Relaxed structures from a DFT study of interstitial C at the coincidence interface of Al-terminated θ-CuAl2(001) with Ta-terminated WC-type TaN(0001)

They can include metastable forms and reference structures, such as a clean host or a free molecule. Learned potentials proposed many of the starting structures, and made any amorphous part.

A periodic cell (Al62CCu31N45Ta60), relaxed in r2SCAN with the first 48 atoms held:
199
Lattice="6.0007 6.0007 0 -12.0015 6.0007 0 -0.9272 -0.064 23.9931" pbc="T T T"
Cu -1.676 2.666 0.045
Cu 0.016 4.354 0.049
Al -8.408 5.082 0.227
Al -3.831 6.52 0.214
Al -1 6.489 0.239
Al 1.745 6.916 0.224
Al -7.107 9.763 0.186
Al -3.812 3.678 0.258
Al -6.543 7.135 0.324
Al -4.467 9.224 0.326
Al 0.644 2.031 0.43
Al 2.367 4.183 0.426
Al 4.484 6.301 0.42
Al -0.233 8.9 1.346
N -9.531 5.256 20.32
N -7.523 7.259 20.347
N -5.535 9.249 20.348
N -1.137 2.862 20.418
N -3.934 3.651 20.368
N -6.737 4.447 20.389
N 0.883 4.844 20.41
N -1.928 5.659 20.368
N -12.331 6.046 20.366
N -4.745 6.469 20.356
N 2.879 6.842 20.411
N 0.071 7.654 20.395
N -10.321 8.055 20.365
N -2.721 8.462 20.39
N -8.333 10.058 20.376
Ta -4.314 2.047 21.843
Ta -5.137 4.861 21.806
Ta -7.973 5.676 21.791
Ta -0.339 6.023 21.839
Ta -10.721 6.429 21.774
Ta -3.154 6.846 21.805
Ta -8.712 8.436 21.81
Ta -3.969 9.682 21.793
Ta -6.727 10.421 21.815
Ta -1.525 1.22 21.89
Ta 0.488 3.234 21.888
Ta -2.366 4.076 21.852
Ta 2.478 5.23 21.939
Ta -5.948 7.657 21.87
Ta -1.124 8.832 21.93
Cu -6.841 4.748 23.86
Cu -3.059 8.53 23.858
Cu -11.805 5.641 23.961
Cu -9.945 7.494 23.956
Cu -8.195 8.45 1.941
Cu -5.756 10.873 1.928
Cu -2.834 2.014 1.961
Cu 0.632 5.504 2.002
Cu -5.309 5.33 2.052
Cu -2.563 8.066 2.096
Al -1.323 3.988 2.449
Al -9.651 6.355 2.519
Al -0.541 1.199 2.981
Al 1.5 3.225 3.035
Al -4.544 3.208 3.332
Al -7.679 4.409 3.263
Al -3.241 6.036 3.319
Al -6.397 7.282 3.259
Al -4.452 9.223 3.281
Al -7.667 10.384 3.274
Al 2.5 6.19 3.382
Al -0.471 7.266 3.415
Cu -5.434 11.318 4.239
Cu -2.438 2.296 4.312
Cu -8.527 8.139 4.26
Cu 0.431 5.171 4.391
Cu -5.496 5.27 4.426
Cu -2.486 8.234 4.497
Al -6.494 9.262 5.37
Al -3.387 4.314 5.455
Al 2.535 4.267 5.536
Al 4.477 6.262 5.523
Al -10.543 7.309 5.452
Al -6.429 3.21 5.569
Al -0.425 3.201 5.646
Al -7.574 6.104 5.616
Al 1.431 7.245 5.626
Al -4.55 7.361 5.578
Al -1.535 6.19 5.736
Al -3.489 10.217 5.739
Cu -8.462 8.22 6.646
Cu -5.512 11.339 6.633
Cu -2.526 2.317 6.699
Cu -5.313 5.249 6.791
Cu 0.538 5.218 6.862
Cu -2.39 8.255 6.965
Cu -5.274 8.97 7.45
Al 1.544 3.15 7.883
Al -9.441 6.234 7.946
Al -7.548 10.298 7.878
Al -0.545 1.19 8.043
Al -4.961 2.71 7.981
Al -7.317 4.316 7.961
Al 2.511 6.186 8.014
Al -2.933 4.624 8.057
Al -6.648 7.022 8.157
Al -0.901 6.638 8.393
Al -3.907 7.126 8.485
Cu -0.63 3.907 8.635
Cu -3.425 9.637 8.861
Cu -2.623 2.294 9.001
Cu -5.383 11.081 8.963
Cu -5.211 4.998 9.144
Cu -8.527 8.311 9.054
Al 0.773 4.932 10.685
Al -10.225 7.977 10.713
Al -0.45 -0.013 10.806
Al -1.229 2.974 10.809
Al -3.922 3.598 10.8
Al 3.623 4.017 10.809
Al -6.856 4.409 10.823
Al -9.538 5.186 10.802
Al -1.944 5.674 10.819
Al 2.687 6.855 10.781
Al -0.005 7.653 10.824
Al -5.515 9.278 10.763
Al -4.756 6.516 10.933
Al -7.481 7.192 10.872
Al -2.74 8.394 10.874
C 0.071 1.695 11.611
Ta -1.528 1.252 13.127
Ta -4.343 2.045 13.113
Ta 0.465 3.232 13.123
Ta -2.362 4.077 13.11
Ta -5.145 4.843 13.14
Ta 2.457 5.245 13.093
Ta -7.947 5.641 13.101
Ta -0.332 6.029 13.134
Ta -10.747 6.444 13.106
Ta -3.133 6.846 13.145
Ta -5.936 7.653 13.114
Ta -8.718 8.445 13.139
Ta -1.133 8.836 13.12
Ta -3.94 9.647 13.142
Ta -6.74 10.415 13.108
N -1.142 2.857 14.584
N -3.947 3.653 14.593
N -6.748 4.453 14.588
N 0.866 4.862 14.59
N -9.54 5.251 14.584
N -1.937 5.658 14.602
N -12.348 6.062 14.577
N -4.746 6.455 14.595
N 2.847 6.852 14.585
N -7.539 7.249 14.588
N 0.054 7.654 14.59
N -10.357 8.057 14.583
N -2.738 8.453 14.598
N -5.548 9.258 14.594
N -8.354 10.063 14.589
Ta -1.542 1.252 16.031
Ta -4.338 2.05 16.032
Ta 0.462 3.255 16.034
Ta -2.336 4.049 16.034
Ta -5.137 4.848 16.03
Ta 2.463 5.253 16.031
Ta -7.936 5.649 16.021
Ta -0.335 6.052 16.037
Ta -10.74 6.452 16.018
Ta -3.135 6.849 16.035
Ta -5.938 7.651 16.026
Ta -8.74 8.453 16.024
Ta -1.135 8.849 16.034
Ta -3.936 9.65 16.024
Ta -6.741 10.455 16.022
N -1.138 2.853 17.492
N -3.937 3.65 17.487
N -6.737 4.449 17.482
N 0.866 4.853 17.495
N -9.538 5.254 17.466
N -1.934 5.652 17.489
N -12.344 6.057 17.474
N -4.738 6.453 17.48
N 2.864 6.853 17.494
N -7.538 7.255 17.472
N 0.065 7.653 17.493
N -10.342 8.059 17.475
N -2.732 8.453 17.484
N -5.54 9.255 17.473
N -8.342 10.059 17.48
Ta -4.331 2.047 18.948
Ta -2.331 4.05 18.943
Ta -5.132 4.849 18.932
Ta -7.93 5.649 18.916
Ta -0.327 6.051 18.948
Ta -10.735 6.454 18.913
Ta -3.129 6.852 18.932
Ta -5.932 7.652 18.925
Ta -8.732 8.454 18.924
Ta -3.929 9.65 18.917
Ta -6.734 10.453 18.925
Ta -1.532 1.252 18.955
Ta 0.467 3.252 18.954
Ta 2.469 5.251 18.957
Ta -1.129 8.85 18.954

A periodic cell (Al62CCu31N45Ta60), relaxed in r2SCAN with the first 48 atoms held:
199
Lattice="6.0007 6.0007 0 -12.0015 6.0007 0 -0.9272 -0.064 23.9931" pbc="T T T"
Cu -1.676 2.666 0.045
Cu 0.016 4.354 0.049
Al -8.408 5.082 0.227
Al -3.831 6.52 0.214
Al -1 6.489 0.239
Al 1.745 6.916 0.224
Al -7.107 9.763 0.186
Al -3.812 3.678 0.258
Al -6.543 7.135 0.324
Al -4.467 9.224 0.326
Al 0.644 2.031 0.43
Al 2.367 4.183 0.426
Al 4.484 6.301 0.42
Al -0.233 8.9 1.346
N -9.531 5.256 20.32
N -7.523 7.259 20.347
N -5.535 9.249 20.348
N -1.137 2.862 20.418
N -3.934 3.651 20.368
N -6.737 4.447 20.389
N 0.883 4.844 20.41
N -1.928 5.659 20.368
N -12.331 6.046 20.366
N -4.745 6.469 20.356
N 2.879 6.842 20.411
N 0.071 7.654 20.395
N -10.321 8.055 20.365
N -2.721 8.462 20.39
N -8.333 10.058 20.376
Ta -4.314 2.047 21.843
Ta -5.137 4.861 21.806
Ta -7.973 5.676 21.791
Ta -0.339 6.023 21.839
Ta -10.721 6.429 21.774
Ta -3.154 6.846 21.805
Ta -8.712 8.436 21.81
Ta -3.969 9.682 21.793
Ta -6.727 10.421 21.815
Ta -1.525 1.22 21.89
Ta 0.488 3.234 21.888
Ta -2.366 4.076 21.852
Ta 2.478 5.23 21.939
Ta -5.948 7.657 21.87
Ta -1.124 8.832 21.93
Cu -6.841 4.748 23.86
Cu -3.059 8.53 23.858
Cu -11.805 5.641 23.961
Cu -9.945 7.494 23.956
Cu -8.251 8.482 1.943
Cu -5.801 10.922 1.936
Cu -2.864 2.029 1.957
Cu -5.367 5.37 2.042
Cu 0.599 5.529 2.012
Cu -2.623 8.124 2.085
Al -1.375 4.026 2.433
Al -9.702 6.386 2.516
Al -0.588 1.24 2.989
Al 1.435 3.268 3.042
Al -7.749 4.438 3.237
Al -4.593 3.226 3.326
Al 4.28 4.409 3.276
Al -3.291 6.07 3.287
Al -6.475 7.318 3.258
Al -4.533 9.256 3.276
Al 2.451 6.226 3.406
Al -0.539 7.293 3.413
Cu -2.489 2.34 4.309
Cu -8.615 8.174 4.269
Cu -5.518 11.345 4.267
Cu 0.378 5.223 4.417
Cu -5.572 5.3 4.389
Cu -2.566 8.268 4.472
Al -3.465 4.35 5.423
Al -6.603 9.282 5.387
Al -6.529 3.243 5.544
Al 4.392 6.304 5.535
Al -10.64 7.339 5.479
Al -4.637 7.398 5.545
Al 2.453 4.293 5.559
Al -7.666 6.149 5.582
Al 1.363 7.307 5.636
Al -0.487 3.259 5.654
Al -1.613 6.237 5.726
Al -3.576 10.281 5.714
Cu -2.579 2.374 6.702
Cu -5.429 5.281 6.728
Cu -8.59 8.228 6.671
Cu -5.621 11.374 6.673
Cu 0.468 5.295 6.902
Cu -2.53 8.32 6.929
Cu -5.32 9.004 7.418
Al -7.715 10.307 7.829
Al -4.992 2.842 7.918
Al -7.443 4.364 7.904
Al 1.424 3.227 7.96
Al -3.017 4.773 7.956
Al -9.606 6.274 7.996
Al 2.469 6.314 8.023
Al -0.629 1.243 8.117
Al -6.756 7.093 8.108
Al -0.978 6.833 8.323
Al -3.996 7.228 8.514
Cu -0.755 4.115 8.735
Cu -3.545 9.773 8.875
Cu -2.684 2.476 9.018
Cu -5.364 5.091 9.049
Cu -5.632 11.015 8.997
Cu -8.65 8.324 9.1
Al -1.778 5.609 10.645
Al -4.076 3.578 10.712
Al -1.053 2.754 10.816
Al -6.889 4.433 10.8
Al 0.839 4.803 10.765
Al -9.604 5.288 10.84
Al 2.8 6.898 10.814
Al -0.031 7.629 10.813
Al -10.333 8.04 10.826
Al -2.732 8.459 10.82
Al -5.478 9.262 10.796
Al -8.303 10.082 10.779
Al -0.352 0.119 10.929
Al -4.78 6.486 10.901
Al -7.49 7.205 10.856
C -3.411 5.187 11.648
Ta -1.54 1.246 13.133
Ta -4.352 2.009 13.109
Ta 0.476 3.237 13.112
Ta -2.328 4.033 13.141
Ta -5.1 4.842 13.147
Ta 2.479 5.234 13.09
Ta -7.911 5.64 13.097
Ta -0.296 6.032 13.116
Ta -10.711 6.443 13.13
Ta -3.125 6.828 13.14
Ta -5.929 7.667 13.097
Ta -8.725 8.453 13.143
Ta -1.132 8.845 13.12
Ta -3.919 9.635 13.142
Ta -6.722 10.447 13.131
N -1.122 2.84 14.598
N -3.929 3.649 14.59
N -6.736 4.447 14.589
N 0.875 4.843 14.585
N -9.528 5.256 14.583
N -1.934 5.641 14.59
N -12.334 6.054 14.592
N -4.727 6.454 14.59
N 2.86 6.846 14.592
N -7.528 7.253 14.583
N 0.058 7.648 14.598
N -10.331 8.059 14.594
N -2.722 8.452 14.595
N -5.534 9.258 14.592
N -8.337 10.059 14.589
Ta -1.529 1.245 16.038
Ta -4.329 2.043 16.034
Ta 0.475 3.247 16.036
Ta -2.325 4.041 16.038
Ta -5.13 4.845 16.031
Ta 2.47 5.248 16.034
Ta -7.926 5.65 16.018
Ta -0.327 6.044 16.035
Ta -10.729 6.452 16.025
Ta -3.124 6.848 16.033
Ta -5.926 7.649 16.023
Ta -8.727 8.451 16.026
Ta -1.125 8.845 16.034
Ta -3.927 9.65 16.023
Ta -6.73 10.452 16.027
N -1.13 2.849 17.496
N -3.931 3.646 17.487
N -6.73 4.447 17.48
N 0.871 4.85 17.496
N -9.53 5.252 17.467
N -1.927 5.649 17.487
N -12.337 6.055 17.48
N -4.731 6.452 17.478
N 2.869 6.849 17.497
N -7.529 7.253 17.471
N 0.07 7.649 17.492
N -10.334 8.057 17.48
N -2.725 8.451 17.482
N -5.531 9.252 17.472
N -8.335 10.057 17.482
Ta -4.329 2.045 18.948
Ta -2.327 4.048 18.945
Ta -5.129 4.847 18.931
Ta -7.926 5.648 18.916
Ta -0.324 6.049 18.948
Ta -10.731 6.453 18.915
Ta -3.126 6.851 18.932
Ta -5.928 7.651 18.924
Ta -8.728 8.453 18.925
Ta -3.925 9.649 18.917
Ta -6.73 10.451 18.927
Ta -1.529 1.251 18.957
Ta 0.471 3.25 18.956
Ta 2.472 5.25 18.958
Ta -1.126 8.849 18.954

A periodic cell (Al62CCu31N45Ta60), relaxed in r2SCAN with the first 48 atoms held:
199
Lattice="6.0007 6.0007 0 -12.0015 6.0007 0 -0.9272 -0.064 23.9931" pbc="T T T"
Cu -1.676 2.666 0.045
Cu 0.016 4.354 0.049
Al -8.408 5.082 0.227
Al -3.831 6.52 0.214
Al -1 6.489 0.239
Al 1.745 6.916 0.224
Al -7.107 9.763 0.186
Al -3.812 3.678 0.258
Al -6.543 7.135 0.324
Al -4.467 9.224 0.326
Al 0.644 2.031 0.43
Al 2.367 4.183 0.426
Al 4.484 6.301 0.42
Al -0.233 8.9 1.346
N -9.531 5.256 20.32
N -7.523 7.259 20.347
N -5.535 9.249 20.348
N -1.137 2.862 20.418
N -3.934 3.651 20.368
N -6.737 4.447 20.389
N 0.883 4.844 20.41
N -1.928 5.659 20.368
N -12.331 6.046 20.366
N -4.745 6.469 20.356
N 2.879 6.842 20.411
N 0.071 7.654 20.395
N -10.321 8.055 20.365
N -2.721 8.462 20.39
N -8.333 10.058 20.376
Ta -4.314 2.047 21.843
Ta -5.137 4.861 21.806
Ta -7.973 5.676 21.791
Ta -0.339 6.023 21.839
Ta -10.721 6.429 21.774
Ta -3.154 6.846 21.805
Ta -8.712 8.436 21.81
Ta -3.969 9.682 21.793
Ta -6.727 10.421 21.815
Ta -1.525 1.22 21.89
Ta 0.488 3.234 21.888
Ta -2.366 4.076 21.852
Ta 2.478 5.23 21.939
Ta -5.948 7.657 21.87
Ta -1.124 8.832 21.93
Cu -6.841 4.748 23.86
Cu -3.059 8.53 23.858
Cu -11.805 5.641 23.961
Cu -9.945 7.494 23.956
Cu -8.233 8.45 1.943
Cu -5.796 10.887 1.924
Cu -2.843 2.022 1.962
Cu 0.595 5.527 1.993
Cu -5.348 5.348 2.051
Cu -2.605 8.091 2.094
Al -1.349 3.995 2.447
Al -9.704 6.362 2.53
Al -0.571 1.22 3.002
Al 1.447 3.245 3.026
Al -4.578 3.213 3.323
Al -7.738 4.419 3.254
Al -3.299 6.059 3.326
Al -6.464 7.28 3.271
Al -4.522 9.21 3.272
Al -7.723 10.377 3.269
Al 2.445 6.201 3.373
Al -0.53 7.286 3.414
Cu -5.526 11.273 4.241
Cu -2.506 2.297 4.319
Cu -8.594 8.145 4.272
Cu 0.344 5.183 4.368
Cu -5.57 5.27 4.415
Cu -2.554 8.253 4.503
Al -10.608 7.247 5.381
Al -6.601 9.239 5.394
Al 2.404 4.246 5.525
Al -3.477 4.308 5.459
Al 4.377 6.225 5.473
Al -6.512 3.226 5.561
Al -0.448 3.151 5.585
Al -7.661 6.128 5.615
Al 1.363 7.254 5.614
Al -4.63 7.367 5.582
Al -1.642 6.211 5.727
Al -3.579 10.248 5.722
Cu -5.614 11.361 6.65
Cu -2.548 2.31 6.707
Cu -8.68 8.224 6.69
Cu -5.401 5.247 6.783
Cu 0.388 5.202 6.841
Cu -2.483 8.299 6.973
Cu -5.308 9.002 7.434
Al -7.678 10.254 7.824
Al -5.134 2.759 7.927
Al -7.421 4.361 7.977
Al -9.545 6.229 7.983
Al -3.004 4.647 8.057
Al 2.287 6.197 8.068
Al -6.689 7.044 8.091
Al -0.977 0.884 8.153
Cu -0.833 3.443 8.235
Al 1.613 3.514 8.23
Al -1.021 6.662 8.37
Al -3.975 7.161 8.488
Cu -3.527 9.699 8.919
Cu -2.923 2.313 8.994
Cu -5.556 11.053 8.995
Cu -5.274 5.033 9.14
Cu -8.497 8.266 9.091
C 0.448 3.287 9.856
Al -1.262 2.848 10.793
Al -3.946 3.633 10.817
Al -6.881 4.408 10.827
Al 0.876 4.967 10.815
Al -9.593 5.288 10.825
Al -1.957 5.703 10.842
Al 0.025 7.65 10.792
Al -10.319 7.979 10.763
Al -5.493 9.27 10.793
Al -8.274 10.032 10.825
Al -0.39 0.084 10.941
Al -4.741 6.515 10.94
Al 2.83 6.849 10.85
Al -7.448 7.154 10.86
Al -2.735 8.407 10.871
Ta -1.524 1.254 13.132
Ta -4.335 2.048 13.112
Ta 0.478 3.251 13.141
Ta -2.313 4.058 13.098
Ta -5.124 4.841 13.137
Ta 2.486 5.241 13.106
Ta -7.93 5.645 13.101
Ta -0.319 6.041 13.127
Ta -10.726 6.45 13.115
Ta -3.118 6.843 13.146
Ta -5.93 7.658 13.112
Ta -8.736 8.453 13.13
Ta -1.121 8.837 13.117
Ta -3.922 9.646 13.143
Ta -6.718 10.435 13.14
N -1.13 2.861 14.594
N -3.93 3.654 14.584
N -6.735 4.452 14.584
N 0.877 4.848 14.589
N -9.533 5.258 14.586
N -1.925 5.656 14.596
N -12.336 6.059 14.593
N -4.736 6.457 14.593
N 2.864 6.856 14.591
N -7.534 7.256 14.582
N 0.066 7.652 14.595
N -10.343 8.068 14.591
N -2.727 8.455 14.596
N -5.533 9.258 14.597
N -8.339 10.058 14.59
Ta -1.53 1.253 16.036
Ta -4.328 2.05 16.032
Ta 0.471 3.254 16.039
Ta -2.327 4.051 16.032
Ta -5.128 4.848 16.027
Ta 2.472 5.253 16.036
Ta -7.928 5.651 16.019
Ta -0.325 6.051 16.037
Ta -10.732 6.454 16.023
Ta -3.126 6.85 16.034
Ta -5.929 7.65 16.025
Ta -8.73 8.453 16.025
Ta -1.125 8.849 16.033
Ta -3.927 9.651 16.025
Ta -6.731 10.455 16.029
N -1.133 2.854 17.495
N -3.93 3.651 17.485
N -6.731 4.449 17.48
N 0.872 4.854 17.497
N -9.531 5.254 17.467
N -1.927 5.652 17.487
N -12.338 6.058 17.479
N -4.732 6.453 17.479
N 2.87 6.854 17.496
N -7.531 7.255 17.471
N 0.071 7.653 17.492
N -10.335 8.059 17.479
N -2.726 8.454 17.483
N -5.533 9.254 17.474
N -8.336 10.059 17.482
Ta -4.328 2.047 18.948
Ta -2.328 4.05 18.943
Ta -5.129 4.849 18.93
Ta -7.926 5.649 18.915
Ta -0.324 6.051 18.949
Ta -10.731 6.454 18.914
Ta -3.126 6.852 18.932
Ta -5.928 7.652 18.924
Ta -8.729 8.454 18.925
Ta -3.925 9.65 18.917
Ta -6.731 10.453 18.927
Ta -1.529 1.253 18.957
Ta 0.471 3.252 18.957
Ta 2.472 5.252 18.959
Ta -1.126 8.85 18.953

A periodic cell (Al62CCu31N45Ta60), relaxed in r2SCAN with the first 48 atoms held:
199
Lattice="6.0007 6.0007 0 -12.0015 6.0007 0 -0.9272 -0.064 23.9931" pbc="T T T"
Cu -1.676 2.666 0.045
Cu 0.016 4.354 0.049
Al -8.408 5.082 0.227
Al -3.831 6.52 0.214
Al -1 6.489 0.239
Al 1.745 6.916 0.224
Al -7.107 9.763 0.186
Al -3.812 3.678 0.258
Al -6.543 7.135 0.324
Al -4.467 9.224 0.326
Al 0.644 2.031 0.43
Al 2.367 4.183 0.426
Al 4.484 6.301 0.42
Al -0.233 8.9 1.346
N -9.531 5.256 20.32
N -7.523 7.259 20.347
N -5.535 9.249 20.348
N -1.137 2.862 20.418
N -3.934 3.651 20.368
N -6.737 4.447 20.389
N 0.883 4.844 20.41
N -1.928 5.659 20.368
N -12.331 6.046 20.366
N -4.745 6.469 20.356
N 2.879 6.842 20.411
N 0.071 7.654 20.395
N -10.321 8.055 20.365
N -2.721 8.462 20.39
N -8.333 10.058 20.376
Ta -4.314 2.047 21.843
Ta -5.137 4.861 21.806
Ta -7.973 5.676 21.791
Ta -0.339 6.023 21.839
Ta -10.721 6.429 21.774
Ta -3.154 6.846 21.805
Ta -8.712 8.436 21.81
Ta -3.969 9.682 21.793
Ta -6.727 10.421 21.815
Ta -1.525 1.22 21.89
Ta 0.488 3.234 21.888
Ta -2.366 4.076 21.852
Ta 2.478 5.23 21.939
Ta -5.948 7.657 21.87
Ta -1.124 8.832 21.93
Cu -6.841 4.748 23.86
Cu -3.059 8.53 23.858
Cu -11.805 5.641 23.961
Cu -9.945 7.494 23.956
Cu -2.853 2.042 1.947
Cu -5.792 10.897 1.924
Cu 0.613 5.526 2.004
Cu -8.244 8.473 1.963
Cu -5.354 5.365 2.054
Cu -2.577 8.1 2.089
Al -1.335 4.014 2.448
Al -9.674 6.364 2.534
Al -0.551 1.233 2.978
Al 1.473 3.262 3.051
Al -7.683 4.452 3.247
Al -4.562 3.25 3.331
Al -3.268 6.079 3.302
Al -6.43 7.324 3.269
Al -4.486 9.248 3.256
Al -7.673 10.39 3.309
Al 2.494 6.221 3.363
Al -0.488 7.304 3.413
Cu -5.476 11.33 4.242
Cu -2.442 2.356 4.282
Cu -8.54 8.192 4.314
Cu 0.43 5.247 4.403
Cu -5.514 5.301 4.428
Cu -2.494 8.297 4.48
Al -3.402 4.38 5.449
Al -10.579 7.315 5.408
Al 2.504 4.319 5.549
Al 4.453 6.308 5.494
Al -4.565 7.401 5.518
Al -6.546 9.289 5.458
Al -6.44 3.254 5.583
Al -0.409 3.275 5.58
Al -7.567 6.177 5.629
Al 1.468 7.336 5.593
Al -3.52 10.286 5.648
Al -1.544 6.261 5.729
Cu -2.479 2.423 6.675
Cu -8.588 8.273 6.726
Cu -5.578 11.373 6.654
Cu -5.328 5.352 6.806
Cu 0.544 5.363 6.874
Cu -2.454 8.319 6.95
Cu -5.101 9.007 7.38
Al -9.383 6.105 7.792
Al 2.772 6.208 7.83
Al -0.289 1.504 7.887
Al -4.912 2.645 8.016
Al -7.256 4.297 7.974
Al -2.948 4.637 8.061
Al -7.395 10.153 8.131
Al 1.758 3.652 8.178
Al -6.644 7.135 8.152
Al -0.988 6.714 8.39
Al -3.921 7.175 8.516
Cu -0.639 4.015 8.643
Cu -3.369 9.709 8.945
Cu -2.526 2.265 8.986
Cu -5.29 11.301 8.991
Cu -8.689 8.098 9.109
Cu -5.181 4.978 9.151
C -6.76 10.455 10.076
Al -5.414 9.168 10.742
Al 1.595 2.013 10.821
Al -3.887 3.582 10.794
Al 3.481 4.038 10.793
Al -6.884 4.398 10.811
Al 0.781 4.815 10.789
Al -1.912 5.631 10.805
Al 2.781 6.882 10.84
Al 0.015 7.643 10.829
Al -0.44 0.219 10.909
Al -1.156 2.896 10.862
Al -9.544 5.306 10.852
Al -4.741 6.482 10.947
Al -7.459 7.165 10.895
Al -2.694 8.344 10.869
Ta -1.555 1.243 13.14
Ta -4.354 2.046 13.12
Ta 0.468 3.23 13.112
Ta -2.338 4.047 13.113
Ta -5.136 4.828 13.14
Ta 2.459 5.24 13.103
Ta -7.929 5.626 13.115
Ta -0.329 6.033 13.133
Ta -10.729 6.428 13.126
Ta -3.123 6.828 13.143
Ta -5.932 7.644 13.12
Ta -8.732 8.435 13.131
Ta -1.132 8.831 13.123
Ta -3.933 9.634 13.129
Ta -6.733 10.435 13.101
N -1.142 2.854 14.596
N -3.944 3.647 14.594
N -6.742 4.444 14.594
N 0.862 4.842 14.588
N -9.54 5.248 14.586
N -1.933 5.647 14.6
N -12.35 6.039 14.581
N -4.74 6.445 14.595
N 2.85 6.849 14.592
N -7.539 7.247 14.585
N 0.057 7.645 14.599
N -10.345 8.053 14.589
N -2.736 8.445 14.597
N -5.55 9.261 14.582
N -8.34 10.054 14.576
Ta -1.538 1.245 16.036
Ta -4.336 2.043 16.037
Ta 0.464 3.246 16.035
Ta -2.333 4.043 16.035
Ta -5.134 4.843 16.032
Ta 2.464 5.245 16.032
Ta -7.935 5.645 16.023
Ta -0.332 6.043 16.039
Ta -10.739 6.447 16.022
Ta -3.132 6.844 16.035
Ta -5.935 7.646 16.024
Ta -8.737 8.448 16.022
Ta -1.133 8.842 16.037
Ta -3.935 9.645 16.021
Ta -6.739 10.448 16.022
N -1.136 2.849 17.495
N -3.935 3.646 17.489
N -6.736 4.445 17.483
N 0.867 4.848 17.496
N -9.537 5.25 17.466
N -1.932 5.648 17.49
N -12.342 6.053 17.477
N -4.737 6.45 17.48
N 2.865 6.848 17.496
N -7.535 7.251 17.471
N 0.066 7.648 17.495
N -10.34 8.055 17.477
N -2.731 8.45 17.483
N -5.537 9.251 17.471
N -8.341 10.054 17.479
Ta -4.331 2.045 18.949
Ta -2.33 4.047 18.945
Ta -5.132 4.847 18.932
Ta -7.929 5.647 18.916
Ta -0.326 6.048 18.949
Ta -10.734 6.452 18.913
Ta -3.128 6.85 18.932
Ta -5.931 7.65 18.924
Ta -8.732 8.452 18.924
Ta -3.928 9.648 18.917
Ta -6.733 10.45 18.925
Ta -1.532 1.25 18.956
Ta 0.468 3.249 18.955
Ta 2.47 5.249 18.958
Ta -1.129 8.848 18.955
